LuBiC₃N₆ in R3, (0001) biaxial strain, ε = +1%; PET-OMat-S (machine-learned potential); energy relative to the unstrained structure: 0.808 meV atom⁻¹; mean in-plane stress σ∥ (positive = tensile): 0.766 GPa